Simulation summary

Crystal & System & Theory & d$_{NN}$(La–Te) at q = 0 [Å] & La off-site displacement, q = 0 [Å] \\
\hline
α-bismuth telluride & substitutional lanthanum on the bismuth site (La$_{\mathrm{Bi}}$) & hybrid DFT (HSE06) & 3.20 & 0.08 \\